First-principles data

DFT (LDA) gives BeCd<sub>4</sub>Zn<sub>3</sub>Te<sub>8</sub> (space group No. 6) (-1% isotropic strain within the (100) plane) a maximum first-shell Zn–neighbour separation r<sub>max</sub> of 2.652 Å and a strain perpendicular to the (100) plane of 0.899 %.

PET-OMAD-S (machine-learned potential) gives TaAg<sub>3</sub> (space group No. 221) (at the lattice parameters of TaRu<sub>3</sub>) a K<sub>0</sub> of 363 GPa.

DFT-PBE gives CaZnO2 (space group P-6m2) a mean atomic volume of 14.3 Å3/atom.

Experimentally, BAs (F-43m) has a smallest direct gap of 4.12 eV (298 K, ellipsometry). HSE06@PBE predicts that cubic boron arsenide (space group No. 216) has a theoretical direct gap E<sub>g</sub>,dir of 4.099 eV.